Simulation summary

Ba$_{3}$Zr$_{2}$TaO$_{9}$ in P$\bar{3}$m1 / r2SCAN / unit cell dimension a: 5.893 Å / unit-cell edge length c: 7.218 Å
Ga$_{3}$Al$_{2}$PSb$_{4}$ in R3m / r2SCAN / unit cell dimension a: 4.261 Å / unit-cell edge length c: 52.23 Å / mass per unit volume: 4.740 g/cm3 / mean NN distance: 2.569 Å / minimum distance between any two atoms: 2.362 Å